Q: What does DFT (r2SCAN) give for Al<sub>5</sub>Ti (C2/m, #12)?
A: The density of states within about 0.2 eV of the Fermi level is 0.622 states/eV per atom and the resistivity times mean free path, ρλ (mean over directions) is 10.35 10⁻¹⁶ Ω m².

Task: estimate the DFT (PBEsol) result for AlGa2NAs2 (Imm2) (+0.75% uniaxial strain along [100]) (remark: without LO-TO splitting).
Answer: highest zone-center phonon frequency 469 cm⁻¹

Q: What does DFT (PBEsol) give for gamma-MoC (under biaxial strain of +3% in the (10-10) plane)?
A: The volume is 10.6 Å³ per atom.

Task: estimate the DFT (PBEsol) result for ordered Hf<sub>0.5</sub>Ti<sub>0.5</sub>Mo<sub>3</sub> (Cmmm, #65).
Answer: resistivity at 300 K 7.7 μΩ cm